DFT results

tetragonal Hf2Ti5Al13 (P4/mmm, tetragonal) by r²SCAN (remark: the magnetic order is undecided) → maximum on-site magnetic moment 0.47 Bohr magnetons, saturation magnetization 0.04 T, absolute value of the spin polarization at EF 3 %, energy of the lowest non-ferromagnetic order relative to the ferromagnetic state 1 meV per magnetic atom
trigonal Sc2Ta3Hg2C4(0001) (P-3m1, trigonal) by PET-MAD → ΔE_ads of undissociated H2O (relaxed and computed with an ML potential) -0.24 eV
orthorhombic Bi2OS2 (Pnma, orthorhombic) by r2SCAN+D4 → average volume per atom 23.8 Å³/atom
tetragonal LiAlGeTe4(100) (I-4, tetragonal), slab: large by the study of adsorption in HSE06+D4 (starting from r2SCAN+rVV10's structures) → HSE06-D4 Ead of H -0.23 eV
monoclinic BaLa5Sb6(131) (C2/m, monoclinic) by r²SCAN → electron work function 4.25 eV
tetragonal Ba2Nd2Cd2H (I4/mmm, tetragonal) by r2SCAN+rVV10 → volumetric mass density 5.79 g/cm3, energy above the lowest-energy combination of other phases 62 meV atom⁻¹, D(EF) 0.69 per eV per atom
In8Bi (P-31m), (2-1-12) surface by r2SCAN+rVV10 → surface formation energy 0.51 J m-2
monoclinic Be8Hf9N18 (Cm, monoclinic) by r²SCAN (remark: the magnetic order is undecided) → magnetic moment per atom 0.00 μB per atom